r2SCAN meta-GGA gives neutral antisite Ni on the Fe sublattice in Ni₂RhFe (P4/mmm) (32 atoms/cell) a density of states within about 0.4 eV of the Fermi energy of 0.708 states/eV per atom, a spin polarization near the Fermi level of -42.17 %, a total spin magnetic moment of the cell of 41.94 μ_B and a largest on-site spin moment of 3.283 μ_B.